Computed values

## TaC (Fm-3m), I trapped at a vacancy of Ta
PBEsol on rescaled r2SCAN geometries results
remark: not checked against measurements; the small cell strains the interstitial, raising its energy
log10 of the vacancy concentration per host atom required to trap 50% of the I at 100 °C: -115.4
log10 of the vacancy concentration per host atom required to trap 50% of the I at 400 °C: -63.7
log10 of the vacancy concentration per host atom required to trap 50% of the I at 800 °C: -39.8